Relaxed structures from a DFT study of these cases:
- an N vacancy with added 2 F near the interface of Al2O3 on Al0.25Ga0.75N(0001)
- an N vacancy near the interface of Al2O3 on Al0.25Ga0.75N(0001)

They can include metastable forms and reference structures, such as a clean host or a free molecule. Learned potentials proposed many of the starting structures, and made any amorphous part.

A periodic cell (Al71F2Ga56H4N74O79, charge +1), relaxed in r2SCAN:
286
Lattice="11.4785 0 0 -0.4415 11.47 0 -0.3357 -0.4538 23.5157" pbc="T T T"
N 3.491 0.886 0.018
N 5.576 3.179 0.04
N 8.722 2.401 0.145
N 2.527 4.002 0.125
N 10.945 4.799 0.11
N 7.839 5.499 0.065
N 0.801 10.09 0.061
N 0.356 1.685 0.194
N 4.71 6.294 0.2
N 6.919 8.594 0.184
N 6.536 0.167 0.314
N 1.734 7.084 0.275
N 10.037 7.848 0.33
N 3.947 9.33 0.257
N 9.113 10.922 0.329
Al 5.175 1.461 0.722
Ga 2.181 2.181 0.719
Ga 10.473 3.011 0.738
Ga 7.35 3.723 0.677
Ga 4.321 4.47 0.757
Ga 1.215 5.259 0.796
Ga 9.568 6.003 0.804
Ga 6.536 6.766 0.777
Al 3.484 7.574 0.841
Ga 0.352 8.353 0.847
Ga 2.564 10.625 0.756
Ga 10.955 11.341 0.795
Al 8.285 0.724 0.871
Ga 8.664 9.095 0.898
Al 5.666 9.839 0.852
N 8.246 0.691 2.75
N 5.174 1.401 2.674
N 2.153 2.176 2.701
N 10.515 2.979 2.696
N 7.404 3.737 2.677
N 4.314 4.504 2.718
N 6.52 6.808 2.736
N 3.396 7.566 2.731
N 5.661 9.896 2.739
N 2.553 10.675 2.723
N 10.949 11.377 2.741
N 1.237 5.315 2.752
N 9.612 6.022 2.761
N 0.393 8.313 2.791
N 8.722 9.098 2.817
Al 6.513 0.184 3.317
Al 3.445 0.939 3.325
Ga 0.36 1.704 3.333
Ga 8.736 2.484 3.338
Ga 5.643 3.214 3.29
Ga 2.548 3.991 3.322
Ga 7.832 5.513 3.346
Ga 4.751 6.294 3.346
Ga 3.873 9.368 3.333
Ga 10.95 4.755 3.367
Al 1.682 7.053 3.37
Ga 10.068 7.815 3.373
Ga 6.951 8.587 3.401
Ga 0.805 10.121 3.381
Ga 9.165 10.899 3.382
N 6.547 0.174 5.216
N 5.659 3.251 5.248
N 3.417 0.909 5.263
N 0.308 1.73 5.298
N 8.788 2.487 5.303
N 2.548 4 5.282
N 10.934 4.718 5.334
N 7.817 5.565 5.304
N 4.797 6.33 5.312
N 1.671 7.05 5.275
N 10.037 7.852 5.329
N 3.848 9.394 5.29
N 0.826 10.135 5.333
N 9.183 10.849 5.341
N 6.99 8.577 5.358
Ga 5.234 1.458 5.812
Ga 8.301 0.691 5.91
Ga 2.082 2.225 5.884
Al 10.506 2.972 5.931
Ga 7.429 3.755 5.894
Ga 4.324 4.523 5.875
Ga 1.225 5.271 5.941
Ga 9.612 6.04 5.903
Al 6.534 6.821 5.902
Ga 3.434 7.596 5.915
Ga 0.346 8.337 5.926
Al 8.737 9.098 5.922
Ga 5.635 9.879 5.91
Al 2.552 10.621 5.885
Ga -0.083 -0.073 5.952
N 5.246 1.486 7.754
N 10.511 2.918 7.845
N 4.275 4.51 7.829
N 9.63 6.029 7.848
N 6.537 6.827 7.796
N 8.753 9.114 7.825
N 2.571 10.623 7.81
N -0.043 -0.038 7.921
N 8.305 0.719 7.879
N 2.063 2.247 7.893
N 7.462 3.727 7.852
N 1.264 5.238 7.928
N 3.439 7.656 7.88
N 0.353 8.333 7.88
N 5.577 9.899 7.875
Ga 3.459 0.97 8.147
Al 8.761 2.468 8.445
Ga 5.658 3.269 8.404
Ga 4.762 6.32 8.406
Ga 6.963 8.638 8.439
Ga 6.525 0.21 8.477
Al 0.334 1.704 8.531
Al 2.581 3.98 8.472
Ga 10.912 4.735 8.489
Ga 7.854 5.549 8.45
Ga 1.685 7.072 8.494
Ga 10.058 7.807 8.493
Al 3.851 9.411 8.499
Ga 0.809 10.105 8.541
Ga 9.208 10.894 8.495
F 3.836 1.195 10.018
N 8.769 2.487 10.333
N 5.654 3.343 10.348
N 4.766 6.296 10.33
N 2.653 3.974 10.403
N 7.827 5.576 10.403
N 10.035 7.761 10.442
N 6.921 8.723 10.377
N 3.813 9.474 10.419
N 9.228 10.887 10.447
N 6.491 0.216 10.466
N 0.265 1.709 10.484
N 10.875 4.713 10.462
N 1.698 7.052 10.472
N 0.807 10.001 10.504
Ga 7.445 3.777 10.912
Ga 1.222 5.246 10.881
Al 10.426 2.965 11.048
Al 4.394 4.58 10.989
Ga 6.507 6.885 10.951
Ga 3.501 7.599 10.99
Ga 8.736 9.116 11.009
Al 5.587 9.926 11.021
Ga 8.33 0.696 11.06
Ga 5.392 1.628 11.085
Ga 0.292 8.224 11.139
Ga -0.056 -0.185 11.21
Ga 1.883 2.411 11.208
Ga 9.544 6.021 11.179
Al 2.414 10.359 11.369
F 2.476 0.635 11.658
H 8.326 0.713 12.594
O 7.311 3.34 12.73
O 4.732 4.759 12.748
O 1.118 5.072 12.7
O 6.625 7.319 12.722
O 4.686 2.04 12.783
O 3.899 7.475 12.787
O 9.074 8.95 12.825
O 5.37 9.887 12.76
O 10.376 3.017 12.869
O 9.022 6.086 13.014
O 0.221 7.89 13.042
O -0.224 10.718 13.007
O 1.818 2.614 13.074
O 2.595 10.359 13.127
Al 5.677 3.392 13.639
Al 8.18 7.626 13.565
Al 0.435 3.692 13.735
Al 5.371 8.251 13.72
Al 8.735 2.84 13.761
Al 3.99 6.028 13.81
Al 0.836 6.417 13.806
Al 4.194 10.638 13.907
Al 3.277 2.189 13.984
Al 10.569 9.177 13.976
Al 1.151 11.076 14.25
O 8.693 1.258 14.617
O -0.348 5.329 14.6
O 2.409 6.168 14.658
O 5.535 0.406 14.802
O 4.163 3.515 14.841
Al 9.339 5.685 14.818
O 6.997 8.519 14.76
O 3.089 0.676 14.928
O 5.132 6.72 14.919
O 4.369 9.246 14.949
O 9.623 7.58 14.993
O 0.458 0.758 15.104
O 6.708 2.898 15.066
O 9.036 3.933 15.064
O 9.465 10.182 15.126
O 0.7 9.584 15.158
Al 10.175 0.433 15.273
Al 7.05 1.064 15.434
O 0.829 3.357 15.444
O 7.541 5.829 15.536
Al 8 9.528 15.861
Al 6.521 7.204 16.031
Al 7.502 4.12 16.194
Al 4.518 0.755 16.355
Al -0.113 4.739 16.376
Al 2.364 6.349 16.431
O 7.249 10.994 16.413
Al 0.545 1.921 16.575
Al 4.346 3.854 16.592
Al 4.052 9.008 16.622
O 2.526 8.094 16.747
O 10.297 1.291 16.784
O 9.757 5.677 16.827
Al 0.978 9.072 16.807
O 0.735 6.171 16.859
Al 9.651 7.46 16.93
O 6.151 1.342 17.029
O 7.991 8.15 16.991
O 3.797 2.254 17.117
O 5.928 4.405 17.226
O 5.324 7.9 17.248
O 3.259 5.099 17.291
O 10.792 8.771 17.33
O 3.946 10.667 17.3
O -0.214 3.408 17.588
O 8.484 3.7 17.681
Al 7.153 0.289 17.938
O 1.509 1.319 18.009
Al 9.604 2.383 17.971
O 1.565 9.795 18.375
Al 9.072 5.242 18.579
O 8.478 1.103 18.656
Al 3.248 2.222 18.806
O 9.718 7.096 18.878
Al 5.071 7.562 18.972
Al 10.266 9.205 19
Al 1.514 -0.094 19.113
Al 5.883 4.53 19.054
O 5.891 10.704 19.091
O 2.096 3.583 19.219
O 3.745 8.726 19.248
O 8.669 10.018 19.21
Al 4.078 10.571 19.228
O -0.64 10.917 19.194
Al 2.917 5.209 19.256
O 4.64 5.901 19.313
Al 0.27 3.35 19.361
O 1.679 6.553 19.357
O 3.392 0.522 19.478
O 10.546 2.05 19.499
O 4.776 3.177 19.518
O 10.634 4.833 19.527
Al 1.945 8.356 19.533
Al 9.836 0.383 19.572
O 7.514 5.121 19.577
Al -0.186 6.568 19.711
Al 7.097 9.604 19.73
O 6.502 8.005 19.816
O 0.116 8.421 19.963
O 1.579 -0.351 21.026
O 6.7 1.98 21.215
O 0.537 3.511 21.233
O 3.029 5.035 21.18
O 3.979 10.524 21.193
O 9.279 0.52 21.294
O 2.049 8.579 21.348
O 3.398 2.2 21.435
Al 5.215 2.842 21.413
O 5.781 4.665 21.42
O 8.919 3.763 21.471
Al 7.578 5.042 21.515
O 10.818 6.289 21.473
O 7.22 9.677 21.501
Al 3.177 0.373 21.552
O 8.014 6.837 21.607
O 4.815 7.553 21.589
O 10.009 9.193 21.615
Al 0.469 9.51 21.629
Al 10.58 4.462 21.706
Al 8.321 2.032 21.763
Al 2.23 3.548 21.759
Al 4.46 5.806 21.848
Al 6.621 7.988 21.756
Al 3.667 8.917 21.91
Al 9.621 7.456 22.018
Al 8.735 10.39 22.027
H 0.017 1.211 22.687
H 6.228 -0.303 22.803
H 1.363 6.653 22.77

A periodic cell (Al71F2Ga56H4N74O79, charge +1), relaxed in r2SCAN:
286
Lattice="11.4785 0 0 -0.4415 11.47 0 -0.3357 -0.4538 23.5157" pbc="T T T"
N 3.488 0.887 0.022
N 5.576 3.178 0.043
N 8.718 2.401 0.149
N 2.526 4.001 0.127
N 10.944 4.798 0.111
N 7.838 5.498 0.066
N 0.798 10.092 0.063
N 0.354 1.686 0.196
N 4.709 6.293 0.199
N 6.918 8.596 0.187
N 6.533 0.168 0.319
N 1.732 7.085 0.275
N 10.036 7.847 0.327
N 3.946 9.332 0.258
N 9.111 10.924 0.33
Al 5.172 1.461 0.726
Ga 2.179 2.181 0.721
Ga 10.47 3.011 0.739
Ga 7.347 3.723 0.681
Ga 4.322 4.468 0.758
Ga 1.214 5.26 0.795
Ga 9.567 6.004 0.804
Ga 6.536 6.767 0.776
Al 3.484 7.575 0.84
Ga 0.35 8.354 0.847
Ga 2.562 10.626 0.759
Ga 10.953 11.342 0.798
Al 8.282 0.724 0.877
Ga 8.664 9.095 0.898
Al 5.664 9.84 0.857
N 5.171 1.399 2.678
N 2.151 2.177 2.705
N 10.511 2.979 2.697
N 7.399 3.736 2.684
N 4.316 4.501 2.72
N 6.522 6.807 2.735
N 3.396 7.566 2.731
N 5.661 9.898 2.745
N 2.552 10.676 2.727
N 10.947 11.377 2.744
N 8.242 0.69 2.758
N 1.234 5.317 2.751
N 9.61 6.023 2.762
N 0.392 8.316 2.791
N 8.724 9.099 2.818
Al 6.508 0.187 3.329
Al 3.443 0.94 3.33
Ga 0.355 1.705 3.332
Ga 8.733 2.484 3.344
Ga 5.641 3.207 3.301
Ga 2.547 3.995 3.318
Ga 7.832 5.511 3.349
Ga 4.753 6.293 3.343
Ga 3.872 9.369 3.336
Ga 10.947 4.756 3.367
Al 1.68 7.056 3.367
Ga 10.069 7.815 3.376
Ga 6.952 8.587 3.4
Ga 0.805 10.123 3.385
Ga 9.165 10.899 3.385
N 6.536 0.181 5.234
N 3.41 0.912 5.27
N 0.301 1.732 5.296
N 8.785 2.488 5.31
N 5.655 3.234 5.266
N 2.548 4.009 5.276
N 10.931 4.719 5.334
N 7.818 5.559 5.309
N 4.803 6.326 5.306
N 1.666 7.056 5.271
N 10.042 7.853 5.334
N 3.849 9.394 5.295
N 0.83 10.14 5.339
N 9.183 10.849 5.346
N 6.995 8.575 5.356
Ga 8.3 0.69 5.915
Ga 5.213 1.449 5.853
Ga 2.075 2.236 5.874
Al 10.503 2.974 5.933
Ga 7.425 3.751 5.905
Ga 4.327 4.52 5.871
Ga 1.221 5.279 5.933
Ga 9.612 6.041 5.909
Al 6.538 6.82 5.901
Ga 3.435 7.588 5.903
Ga 0.35 8.345 5.935
Al 8.741 9.098 5.926
Ga 5.641 9.874 5.911
Al 2.556 10.625 5.896
Ga -0.081 -0.071 5.954
N 5.199 1.465 7.826
N 4.283 4.503 7.822
N 6.547 6.824 7.792
N 8.764 9.114 7.827
N 2.588 10.625 7.829
N -0.032 -0.034 7.926
N 8.305 0.717 7.882
N 2.041 2.28 7.863
N 10.506 2.923 7.852
N 7.451 3.716 7.866
N 1.255 5.256 7.916
N 9.632 6.034 7.857
N 3.443 7.634 7.859
N 0.363 8.353 7.896
N 5.593 9.887 7.869
Ga 3.4 0.984 8.191
Ga 5.647 3.254 8.429
Ga 4.775 6.31 8.394
Ga 6.976 8.631 8.445
Ga 6.528 0.195 8.492
Al 0.334 1.711 8.519
Al 8.759 2.463 8.45
Al 2.579 4.012 8.45
Ga 10.914 4.74 8.493
Ga 7.856 5.544 8.455
Ga 1.688 7.08 8.494
Ga 10.07 7.813 8.503
Al 3.873 9.376 8.482
Ga 9.216 10.893 8.496
Ga 0.833 10.123 8.564
F 3.252 1.354 10.134
N 8.788 2.478 10.338
N 4.807 6.254 10.312
N 5.629 3.272 10.372
N 2.656 4.063 10.375
N 7.836 5.558 10.406
N 6.955 8.708 10.383
N 3.88 9.334 10.373
N 9.263 10.884 10.448
N 6.518 0.195 10.456
N 0.31 1.705 10.491
N 10.883 4.714 10.473
N 1.701 7.069 10.474
N 10.075 7.777 10.453
N 0.915 10.081 10.545
Ga 7.443 3.753 10.915
Ga 1.217 5.276 10.887
Al 10.446 2.958 11.049
Al 4.411 4.566 10.996
Ga 6.523 6.874 10.958
Ga 3.533 7.521 10.973
Ga 8.757 9.114 11.018
Al 5.603 9.897 11.024
Ga 8.346 0.682 11.053
Ga 1.932 2.472 11.103
Ga -0.032 -0.183 11.229
Ga 5.391 1.561 11.178
Ga 9.552 6.03 11.185
Ga 0.331 8.264 11.165
Al 2.587 10.245 11.382
F 4.156 0.132 11.757
H 8.32 0.706 12.587
O 7.357 3.388 12.745
O 4.769 4.811 12.742
O 1.175 5.015 12.713
O 6.595 7.306 12.73
O 4.773 2.176 12.85
O 3.862 7.454 12.787
O 9.051 8.931 12.836
O 5.322 9.845 12.759
O 10.411 2.989 12.87
O 1.89 2.466 12.979
O 9.015 6.087 13.014
O 0.214 7.86 13.046
O -0.302 10.718 13.022
O 2.418 10.302 13.141
Al 8.144 7.614 13.569
Al 5.724 3.484 13.66
Al 0.476 3.631 13.706
Al 5.33 8.26 13.724
Al 8.764 2.844 13.763
Al 3.978 6.019 13.826
Al 0.845 6.387 13.802
Al 4.105 10.675 13.863
Al 3.346 2.209 13.984
Al 10.534 9.139 14
Al 1.101 11.038 14.236
O 8.695 1.261 14.609
O -0.346 5.311 14.587
O 2.4 6.164 14.674
O 5.548 0.389 14.775
O 4.146 3.602 14.847
Al 9.344 5.687 14.813
O 6.972 8.52 14.765
O 3.138 0.652 14.872
O 5.107 6.736 14.933
O 4.297 9.272 14.923
O 9.62 7.579 14.997
O 0.463 0.746 15.102
O 6.706 2.917 15.081
O 9.051 3.932 15.072
O 9.443 10.172 15.137
O 0.646 9.563 15.172
Al 10.171 0.419 15.264
Al 7.046 1.065 15.416
O 0.87 3.329 15.409
O 7.531 5.829 15.515
Al 7.977 9.525 15.866
Al 6.507 7.204 16.032
Al 7.509 4.127 16.201
Al 4.532 0.742 16.335
Al -0.113 4.73 16.352
Al 2.356 6.348 16.444
O 7.244 10.998 16.414
Al 0.551 1.91 16.564
Al 4.349 3.87 16.601
Al 4.032 9.016 16.601
O 10.299 1.285 16.772
O 9.75 5.677 16.818
O 2.51 8.094 16.756
Al 0.959 9.063 16.814
O 0.728 6.155 16.865
Al 9.638 7.457 16.938
O 6.15 1.343 17.015
O 7.975 8.14 16.992
O 3.799 2.252 17.09
O 5.932 4.423 17.235
O 5.309 7.918 17.243
O 3.258 5.107 17.309
O 10.777 8.764 17.345
O 3.941 10.668 17.298
O -0.202 3.4 17.559
O 8.488 3.699 17.683
Al 7.149 0.296 17.932
O 1.515 1.312 17.997
Al 9.607 2.378 17.957
O 1.556 9.794 18.377
Al 9.074 5.239 18.58
O 8.478 1.104 18.65
Al 3.243 2.217 18.781
O 9.708 7.083 18.882
Al 5.064 7.572 18.966
Al 10.261 9.21 19.011
Al 1.514 -0.095 19.113
Al 5.881 4.538 19.064
O 5.887 10.714 19.09
O 2.096 3.578 19.211
O 8.665 10.021 19.215
Al 4.075 10.574 19.224
O -0.642 10.92 19.198
Al 0.273 3.35 19.348
Al 2.917 5.207 19.257
O 4.639 5.911 19.323
O 3.738 8.731 19.259
O 1.678 6.552 19.359
O 3.389 0.525 19.475
O 10.551 2.051 19.484
O 4.769 3.179 19.508
O 10.642 4.827 19.511
Al 1.941 8.356 19.536
Al 9.833 0.387 19.57
O 7.517 5.119 19.581
Al -0.189 6.563 19.706
Al 7.09 9.612 19.732
O 6.494 8.013 19.814
O 0.11 8.416 19.967
O 1.578 -0.35 21.027
O 6.698 1.981 21.213
O 0.537 3.509 21.228
O 3.028 5.031 21.179
O 3.977 10.529 21.195
O 9.278 0.525 21.294
O 3.4 2.199 21.441
Al 5.21 2.84 21.409
O 5.779 4.662 21.415
O 2.044 8.581 21.352
O 8.92 3.76 21.471
Al 7.578 5.042 21.514
O 10.81 6.281 21.467
O 7.215 9.682 21.503
Al 3.176 0.375 21.554
O 8.008 6.839 21.608
O 4.813 7.555 21.595
O 10.006 9.194 21.615
Al 0.467 9.512 21.632
Al 10.581 4.456 21.708
Al 8.317 2.033 21.766
Al 2.229 3.545 21.76
Al 4.458 5.807 21.843
Al 6.617 7.991 21.757
Al 3.665 8.921 21.909
Al 9.618 7.454 22.015
Al 8.733 10.393 22.028
H 0.016 1.212 22.69
H 6.226 -0.303 22.808
H 1.362 6.655 22.769

A periodic cell (Al71F2Ga56H4N74O79, charge +2, net moment 1 μB), relaxed in r2SCAN:
286
Lattice="11.4785 0 0 -0.4415 11.47 0 -0.3357 -0.4538 23.5157" pbc="T T T"
N 3.489 0.887 0.027
N 5.576 3.177 0.05
N 2.528 3.998 0.131
N 10.945 4.796 0.122
N 7.84 5.496 0.074
N 0.799 10.09 0.071
N 0.354 1.683 0.207
N 8.72 2.4 0.157
N 4.71 6.29 0.21
N 6.918 8.594 0.192
N 6.533 0.165 0.328
N 1.732 7.079 0.283
N 10.036 7.844 0.338
N 3.945 9.329 0.264
N 9.111 10.923 0.338
Al 5.172 1.458 0.729
Ga 2.179 2.178 0.724
Ga 10.471 3.007 0.746
Ga 7.348 3.72 0.684
Ga 4.321 4.464 0.765
Ga 1.216 5.253 0.804
Ga 9.567 6 0.81
Ga 6.537 6.764 0.779
Al 3.483 7.57 0.844
Ga 0.352 8.349 0.85
Ga 2.562 10.623 0.759
Ga 10.953 11.338 0.804
Al 8.281 0.721 0.881
Ga 8.663 9.093 0.9
Al 5.664 9.836 0.86
N 5.166 1.389 2.688
N 2.148 2.165 2.716
N 10.51 2.966 2.71
N 7.396 3.723 2.693
N 4.311 4.486 2.732
N 6.519 6.792 2.743
N 3.393 7.55 2.737
N 2.547 10.664 2.735
N 8.238 0.681 2.767
N 1.234 5.298 2.765
N 9.609 6.008 2.772
N 0.39 8.3 2.798
N 8.722 9.088 2.823
N 5.657 9.887 2.753
N 10.943 11.368 2.756
Al 6.503 0.176 3.329
Al 3.438 0.926 3.33
Ga 0.354 1.694 3.341
Ga 8.731 2.474 3.348
Ga 5.638 3.196 3.305
Ga 2.545 3.977 3.332
Ga 4.749 6.277 3.345
Ga 3.866 9.352 3.329
Ga 10.946 4.741 3.374
Ga 7.829 5.497 3.352
Al 1.678 7.038 3.37
Ga 10.065 7.801 3.372
Ga 6.95 8.571 3.394
Ga 0.798 10.107 3.383
Ga 9.159 10.887 3.384
N 6.526 0.165 5.243
N 3.402 0.886 5.284
N 0.301 1.712 5.32
N 8.781 2.47 5.323
N 5.65 3.215 5.279
N 2.545 3.975 5.304
N 10.929 4.693 5.348
N 7.813 5.535 5.317
N 4.793 6.299 5.315
N 1.662 7.025 5.279
N 10.033 7.83 5.335
N 3.838 9.366 5.293
N 0.815 10.115 5.344
N 6.99 8.55 5.355
N 9.171 10.831 5.354
Ga 5.202 1.435 5.847
Ga 11.386 -0.093 5.949
Ga 8.291 0.677 5.909
Ga 2.074 2.203 5.891
Al 10.497 2.953 5.948
Ga 7.419 3.731 5.913
Ga 4.324 4.497 5.89
Ga 1.218 5.249 5.944
Ga 9.608 6.017 5.905
Al 6.53 6.794 5.896
Ga 3.429 7.56 5.904
Ga 0.341 8.312 5.924
Al 8.733 9.073 5.915
Ga 5.631 9.844 5.885
Al 2.543 10.592 5.878
N 5.177 1.445 7.84
N 6.533 6.795 7.79
N 8.755 9.087 7.829
N 5.577 9.848 7.84
N 2.56 10.58 7.819
N -0.059 -0.061 7.937
N 8.284 0.701 7.894
N 2.053 2.215 7.938
N 10.499 2.89 7.878
N 7.442 3.693 7.884
N 4.28 4.468 7.851
N 1.258 5.207 7.938
N 9.629 6.003 7.855
N 3.435 7.603 7.869
N 0.351 8.305 7.884
Ga 3.403 0.915 8.172
Ga 6.493 0.153 8.439
Ga 7.851 5.528 8.447
Ga 4.766 6.282 8.408
Ga 6.961 8.598 8.423
Al 8.746 2.449 8.464
Ga 5.645 3.226 8.463
Al 2.582 3.962 8.477
Ga 10.908 4.713 8.503
Ga 1.681 7.04 8.493
Ga 10.062 7.777 8.497
Al 3.862 9.349 8.454
Ga 0.791 10.074 8.532
Ga 9.187 10.87 8.457
Al 0.321 1.677 8.55
N 4.778 6.248 10.334
N 6.459 0.132 10.377
N 8.756 2.458 10.385
N 5.648 3.253 10.413
N 2.663 3.954 10.403
N 7.842 5.575 10.392
N 10.07 7.753 10.448
N 6.938 8.682 10.36
N 3.846 9.401 10.357
N 0.298 1.67 10.524
N 10.876 4.684 10.481
N 1.699 7.027 10.475
N 0.841 10.032 10.504
N 9.221 10.854 10.465
F 3.225 0.746 10.556
Ga 7.441 3.806 10.945
Ga 1.22 5.224 10.897
Ga 8.278 0.664 10.96
Al 4.396 4.538 11.017
Ga 6.509 6.857 10.962
Ga 3.506 7.559 10.97
Ga 8.739 9.059 11.012
Al 5.593 9.864 10.979
Al 10.43 2.941 11.091
Ga -0.048 -0.2 11.228
Ga 1.921 2.4 11.188
Ga 9.555 6.015 11.194
Ga 0.33 8.233 11.156
Al 2.522 10.446 11.167
Ga 5.607 1.57 11.31
H 9.362 0.427 12.461
F 7.151 1.174 12.518
O 1.159 5.005 12.72
O 6.621 7.348 12.719
O 5.349 9.912 12.715
O 4.663 2.105 12.825
O 7.319 3.652 12.784
O 4.686 4.795 12.766
O 3.881 7.516 12.771
O 9.081 8.966 12.825
O 10.352 3.021 12.893
O 2.617 10.8 12.893
O 1.831 2.449 13.039
O 9.038 6.119 13.018
O 0.248 7.881 13.049
O -0.216 10.727 13.006
Al 8.176 7.645 13.571
Al 5.678 3.479 13.668
Al 0.419 3.65 13.74
Al 5.355 8.298 13.707
Al 8.649 2.912 13.808
Al 3.978 6.082 13.809
Al 0.845 6.388 13.804
Al 4.184 10.724 13.838
Al 3.295 2.2 14.037
Al 10.588 9.18 13.99
Al 1.139 11.175 14.238
O 8.71 1.252 14.523
O -0.35 5.323 14.589
O 2.411 6.188 14.66
O 5.517 0.432 14.793
Al 9.345 5.708 14.83
O 6.988 8.565 14.752
O 4.19 3.537 14.876
O 5.123 6.786 14.906
O 4.269 9.307 14.87
O 3.076 0.701 14.995
O 6.784 2.906 15.025
O 9.636 7.608 14.989
O 0.436 0.814 15.077
O 9.07 3.954 15.114
O 0.755 9.647 15.129
O 9.486 10.204 15.12
Al 10.165 0.464 15.254
Al 7.056 1.06 15.388
O 0.879 3.366 15.431
O 7.532 5.85 15.518
Al 8.019 9.551 15.855
Al 6.526 7.239 16.023
Al 7.516 4.144 16.216
Al 4.518 0.771 16.365
Al -0.112 4.754 16.368
Al 2.36 6.375 16.437
O 7.268 11.026 16.385
Al 0.543 1.942 16.578
Al 4.343 3.875 16.627
Al 4.044 9.043 16.57
O 2.527 8.121 16.731
O 10.278 1.327 16.76
O 9.754 5.705 16.822
O 0.727 6.193 16.84
Al 0.995 9.12 16.793
Al 9.668 7.484 16.936
O 6.166 1.365 16.994
O 7.999 8.168 16.975
O 3.807 2.272 17.141
O 5.938 4.418 17.228
O 5.321 7.949 17.222
O 3.257 5.128 17.297
O 10.806 8.804 17.311
O 3.959 10.679 17.293
O -0.203 3.425 17.572
O 8.488 3.725 17.699
Al 7.157 0.313 17.92
O 1.501 1.328 18.002
Al 9.601 2.4 17.972
O 1.572 9.817 18.372
Al 9.078 5.266 18.586
O 8.481 1.115 18.652
Al 3.263 2.24 18.829
O 9.729 7.125 18.87
Al 5.071 7.588 18.951
Al 10.274 9.226 18.993
Al 1.517 -0.076 19.114
Al 5.891 4.554 19.068
O 5.897 10.728 19.078
O 2.102 3.599 19.221
O 8.673 10.03 19.209
Al 4.083 10.58 19.225
O -0.637 10.936 19.192
Al 2.92 5.23 19.264
O 4.646 5.924 19.304
O 3.745 8.74 19.257
Al 0.275 3.368 19.357
O 1.681 6.572 19.351
O 3.395 0.532 19.477
O 10.549 2.069 19.491
O 4.786 3.195 19.524
O 10.644 4.854 19.513
Al 1.948 8.376 19.535
Al 9.837 0.398 19.574
O 7.522 5.144 19.585
Al -0.18 6.587 19.715
Al 7.098 9.627 19.732
O 6.496 8.027 19.808
O 0.119 8.44 19.963
O 1.58 -0.341 21.03
O 6.705 1.991 21.222
O 0.54 3.526 21.232
O 3.033 5.047 21.183
O 3.983 10.533 21.198
O 9.285 0.53 21.299
O 3.401 2.208 21.433
Al 5.22 2.85 21.418
O 5.784 4.676 21.423
O 2.048 8.588 21.354
O 8.924 3.771 21.477
Al 7.582 5.051 21.521
O 10.816 6.296 21.474
O 7.22 9.688 21.504
Al 3.179 0.379 21.555
O 8.012 6.847 21.613
O 4.819 7.56 21.6
O 10.012 9.2 21.626
Al 0.47 9.519 21.633
Al 10.584 4.469 21.718
Al 8.325 2.04 21.771
Al 2.233 3.557 21.761
Al 6.62 7.998 21.754
Al 4.463 5.814 21.857
Al 3.669 8.924 21.911
Al 9.621 7.464 22.025
Al 8.738 10.398 22.033
H 0.016 1.207 22.7
H 6.227 -0.306 22.817
H 1.36 6.646 22.778
